* CuY₃O₆ (P-1), (110) face, film 11.5 angstroms in thickness: DFT (r2SCAN) VBM depth below vacuum 5.81 eV
* Tl₂MgCl₄ (C2/m): vdW-DF-C09 me* 0.99 m_0
* Ba2Au3Sn4Ge (P-4m2), neutral Au vacancy (4-fold site), 30-atom cell: r2SCAN+D3(BJ)+SOC density of states within about 0.4 eV of the Fermi energy 0.389 states/eV per atom
* TiZrHfN₂ (Cm): DFT (r2SCAN) reflectance at 589 nm 51.04 %, real refractive index (589 nm) 2.887, real refractive index (193 nm) 2.076, optical extinction coefficient at a wavelength of 193 nm 1.572
* PdNaKSe₂ (Cmc2₁), (110) face, film 3.6 angstroms in thickness: hybrid DFT (HSE06) calculated E_gap 1.64 eV
* Ti4In2C (I41/amd), (001) surface, 12.7 Å film: HSE12s vacuum work function 4.00 eV
* PtHf₃Se₈ (C2/m), neutral hafnium vacancy (site 1 of 2), 36-site supercell: GW (G₀W₀@r2SCAN) calculated energy separation between the highest filled and lowest empty states 0.725 eV
* Bi₆Ca₄O₁₃ (Pm), sodium on the calcium site, substitution level 1/8: MACE-MPA-0 (machine-learned potential) substitution energy 3.50 eV
* SnPd₄ (Fdd2), (100) face, film 4.8 angstroms in thickness: MACE-MPA-0 (machine-learned potential) (remark: doubtful: the cells may differ in a second way, such as a distortion that only some of them made, so their differences needn't come from the stated change) surface energy per unit area 1.01 J m⁻²
* delafossite CuLaO₂, molybdenum on the lanthanum site, substitution level 1/13: DD-r2SCANH (remark: doubtful: differences from other cells or methods may come from unequal k-meshes, smearings or other settings) maximum atom-resolved spin moment 1.782 μB
* Ta₄Sr₄BaO₁₅ (P3m1): SevenNet-l3i5 (machine-learned potential) highest Γ-point phonon frequency of the simulation cell 856.9 1/cm
* AlCo₂Ru, (110) film, thickness ≈ 8 Å, Pt substituted for the outermost Al: hybrid DFT (HSE06) calculated E_gap 0.00 eV